Calculated properties

| crystal | symmetry | system | method | remark | energy relative to the C222 ordering with 67% unlike pairs [meV atom⁻¹] |
|---|---|---|---|---|---|
| SnSi2O6 | C222 | P2 order with 67% unlike pairs | DFT-r2SCAN | doubtful: a label or description may not fit the structure that was computed | 17.71 |